With r2SCAN+rVV10, we obtain for AuTe2Y6 [Pnma, #62] an yttrium 4d density of states at the Fermi energy per eV per yttrium atom of 0.78, a gold 5d density of states at the Fermi energy per eV per gold atom of 0.088, a tellurium 5s density of states at the Fermi energy per eV per tellurium atom of 0.011 and a tellurium 5p density of states at the Fermi energy per eV per tellurium atom of 0.050. With r²SCAN, we obtain for Ag6Au5Pt [Immm, #71] a platinum 5d density of states at the Fermi energy per eV per platinum atom of 0.27, a silver 4d density of states at the Fermi energy per eV per silver atom of 0.043 and a gold 5d density of states at the Fermi energy per eV per gold atom of 0.054. With r²SCAN, we obtain for Ca3CuPt [Pmmn, #59] a calcium 3d density of states at the Fermi energy per eV per calcium atom of 0.39, a platinum 5d density of states at the Fermi energy per eV per platinum atom of 0.12 and a copper 3d density of states at the Fermi energy per eV per copper atom of 0.052. Calculations on Mn12Tm [I-4m2, #119] with r²SCAN yield a thulium 5d density of states at the Fermi energy per eV per thulium atom of 0.45 and a manganese 3d density of states at the Fermi energy per eV per manganese atom of 0.26. Calculations on La3CoGa3Sn2 [P-62m] with r²SCAN yield a tin 5p density of states at the Fermi energy per eV per tin atom of 0.21. With r²SCAN, we obtain for Y5Cu [C2/m] an yttrium 4d density of states at the Fermi energy per eV per yttrium atom of 0.88 and a copper 3d density of states at the Fermi energy per eV per copper atom of 0.16. Calculations on Pt8Sn [I4/mmm] with r²SCAN yield a platinum 5d density of states at the Fermi energy per eV per platinum atom of 1.03, a tin 5s density of states at the Fermi energy per eV per tin atom of 0.12 and a tin 5p density of states at the Fermi energy per eV per tin atom of 0.12. Calculations on Al4Sr [I4/mmm, #139] with r²SCAN yield a strontium 4d density of states at the Fermi energy per eV per strontium atom of 0.20 and an aluminum 3p density of states at the Fermi energy per eV per aluminum atom of 0.18. Calculations on GaPt8Zn2 [C2/m, #12] with r²SCAN yield a platinum 5d density of states at the Fermi energy per eV per platinum atom of 0.83, a zinc 3d density of states at the Fermi energy per eV per zinc atom of 0.011, a gallium 4s density of states at the Fermi energy per eV per gallium atom of 0.058 and a gallium 4p density of states at the Fermi energy per eV per gallium atom of 0.20. Calculations on YRhAl [Pnma] with r²SCAN yield an yttrium 4d density of states at the Fermi energy per eV per yttrium atom of 0.52, a rhodium 4d density of states at the Fermi energy per eV per rhodium atom of 0.28 and an aluminum 3p density of states at the Fermi energy per eV per aluminum atom of 0.42. Calculations on As2La6SbTe3 [C2/m, #12] with r2SCAN+rVV10 yield a lanthanum 5d density of states at the Fermi energy per eV per lanthanum atom of 0.64, a lanthanum 4f density of states at the Fermi energy per eV per lanthanum atom of 0.098, an antimony 5s density of states at the Fermi energy per eV per antimony atom of 0.003, an antimony 5p density of states at the Fermi energy per eV per antimony atom of 0.086, an arsenic 4s density of states at the Fermi energy per eV per arsenic atom of 0.002 and an arsenic 4p density of states at the Fermi energy per eV per arsenic atom of 0.051. Calculations on Cr3Cu2NbS8 [Pmna, #53] with r²SCAN yield a copper 3d density of states at the Fermi energy per eV per copper atom of 0.020, a chromium 3d density of states at the Fermi energy per eV per chromium atom of 0.007, a niobium 4d density of states at the Fermi energy per eV per niobium atom of 0.073 and a sulfur 3p density of states at the Fermi energy per eV per sulfur atom of 0.013. With r²SCAN, we obtain for MgZr3 [I4/mmm] a zirconium 4d density of states at the Fermi energy per eV per zirconium atom of 0.81. Calculations on CrK2N4P [I-4, #82] with r²SCAN yield a chromium 3d density of states at the Fermi energy per eV per chromium atom of 0.28, a phosphorus 3p density of states at the Fermi energy per eV per phosphorus atom of 0.013 and a nitrogen 2p density of states at the Fermi energy per eV per nitrogen atom of 0.063. With r²SCAN, we obtain for Ge3MgPd4Sr2 [P-4m2, #115] a strontium 4d density of states at the Fermi energy per eV per strontium atom of 0.50, a palladium 4d density of states at the Fermi energy per eV per palladium atom of 0.30, a germanium 4s density of states at the Fermi energy per eV per germanium atom of 0.043 and a germanium 4p density of states at the Fermi energy per eV per germanium atom of 0.74. Calculations on AlPd4Sn [Pnma, #62] with r²SCAN yield a palladium 4d density of states at the Fermi energy per eV per palladium atom of 0.20, an aluminum 3p density of states at the Fermi energy per eV per aluminum atom of 0.35, a tin 5s density of states at the Fermi energy per eV per tin atom of 0.094 and a tin 5p density of states at the Fermi energy per eV per tin atom of 0.37. With r²SCAN, we obtain for AuTm2 [Pnma, #62] a thulium 5d density of states at the Fermi energy per eV per thulium atom of 0.81 and a gold 5d density of states at the Fermi energy per eV per gold atom of 0.067. Calculations on Se4Ta3Te2 [P-6m2, #187] with r2SCAN+rVV10 yield a tantalum 5d density of states at the Fermi energy per eV per tantalum atom of 0.98, a tellurium 5s density of states at the Fermi energy per eV per tellurium atom of 0.007, a tellurium 5p density of states at the Fermi energy per eV per tellurium atom of 0.28 and a selenium 4p density of states at the Fermi energy per eV per selenium atom of 0.12. With r²SCAN, we obtain for ordered Ba0.25Sr0.75Mg [P4/mmm, #123] a barium 5d density of states at the Fermi energy per eV per barium atom of 1.05 and a strontium 4d density of states at the Fermi energy per eV per strontium atom of 1.02. With r²SCAN, we obtain for Ba8AgAu5 [I-4] a barium 5d density of states at the Fermi energy per eV per barium atom of 1.15, a silver 4d density of states at the Fermi energy per eV per silver atom of 0.039 and a gold 5d density of states at the Fermi energy per eV per gold atom of 0.051. With r2SCAN+rVV10, we obtain for Sr6Sn2NSe [Fm-3m] a strontium 4d density of states at the Fermi energy per eV per strontium atom of 0.39, a tin 5s density of states at the Fermi energy per eV per tin atom of 0.006, a tin 5p density of states at the Fermi energy per eV per tin atom of 1.77, a nitrogen 2p density of states at the Fermi energy per eV per nitrogen atom of 0.040 and a selenium 4p density of states at the Fermi energy per eV per selenium atom of 0.041. With r²SCAN, we obtain for Zn11Zr3 [Immm, #71] a zirconium 4d density of states at the Fermi energy per eV per zirconium atom of 1.43 and a zinc 3d density of states at the Fermi energy per eV per zinc atom of 0.015. With r²SCAN, we obtain for Cu7P [Fm-3m, #225] a copper 3d density of states at the Fermi energy per eV per copper atom of 0.084 and a phosphorus 3p density of states at the Fermi energy per eV per phosphorus atom of 0.35. Calculations on AgIrPt [P4/nmm, #129] with r²SCAN yield an iridium 5d density of states at the Fermi energy per eV per iridium atom of 1.01, a platinum 5d density of states at the Fermi energy per eV per platinum atom of 0.55 and a silver 4d density of states at the Fermi energy per eV per silver atom of 0.048. Calculations on Cr2Se4Tl [P2/m, #10] with r2SCAN+rVV10 yield a thallium 6s density of states at the Fermi energy per eV per thallium atom of 0.10, a thallium 6p density of states at the Fermi energy per eV per thallium atom of 0.032, a chromium 3d density of states at the Fermi energy per eV per chromium atom of 0.25 and a selenium 4p density of states at the Fermi energy per eV per selenium atom of 0.38. With r²SCAN, we obtain for YScIn2 [Pmmm] an yttrium 4d density of states at the Fermi energy per eV per yttrium atom of 0.61, a scandium 3d density of states at the Fermi energy per eV per scandium atom of 0.96, an indium 5s density of states at the Fermi energy per eV per indium atom of 0.035 and an indium 5p density of states at the Fermi energy per eV per indium atom of 0.22. With r²SCAN, we obtain for Ca2Ge2Ir [P4/mbm, #127] a calcium 3d density of states at the Fermi energy per eV per calcium atom of 0.22, an iridium 5d density of states at the Fermi energy per eV per iridium atom of 0.48, a germanium 4s density of states at the Fermi energy per eV per germanium atom of 0.002 and a germanium 4p density of states at the Fermi energy per eV per germanium atom of 0.26. Calculations on CCoRu2Sc [P4/mmm, #123] with r²SCAN yield a scandium 3d density of states at the Fermi energy per eV per scandium atom of 0.080, a cobalt 3d density of states at the Fermi energy per eV per cobalt atom of 0.51, a ruthenium 4d density of states at the Fermi energy per eV per ruthenium atom of 0.62 and a carbon 2p density of states at the Fermi energy per eV per carbon atom of 0.040. Calculations on Mn3SbTe3 [P6_3/m, #176] with r2SCAN+rVV10 yield a manganese 3d density of states at the Fermi energy per eV per manganese atom of 0.25, an antimony 5s density of states at the Fermi energy per eV per antimony atom of 0.005, an antimony 5p density of states at the Fermi energy per eV per antimony atom of 0.76, a tellurium 5s density of states at the Fermi energy per eV per tellurium atom of 0.013 and a tellurium 5p density of states at the Fermi energy per eV per tellurium atom of 0.20. With r²SCAN, we obtain for Ba4Os6O18Cl [I23] a barium 5d density of states at the Fermi energy per eV per barium atom of 0.033, an osmium 5d density of states at the Fermi energy per eV per osmium atom of 0.55, an oxygen 2p density of states at the Fermi energy per eV per oxygen atom of 0.12 and a chlorine 3p density of states at the Fermi energy per eV per chlorine atom of 0.003. With r²SCAN, we obtain for Ge2Pd7Sn [I4/mmm, #139] a palladium 4d density of states at the Fermi energy per eV per palladium atom of 0.18, a tin 5s density of states at the Fermi energy per eV per tin atom of 0.064, a tin 5p density of states at the Fermi energy per eV per tin atom of 0.40, a germanium 4s density of states at the Fermi energy per eV per germanium atom of 0.067 and a germanium 4p density of states at the Fermi energy per eV per germanium atom of 0.34. With r²SCAN, we obtain for YPt2Al2 [I4/mmm] an yttrium 4d density of states at the Fermi energy per eV per yttrium atom of 0.71, a platinum 5d density of states at the Fermi energy per eV per platinum atom of 0.25 and an aluminum 3p density of states at the Fermi energy per eV per aluminum atom of 0.42.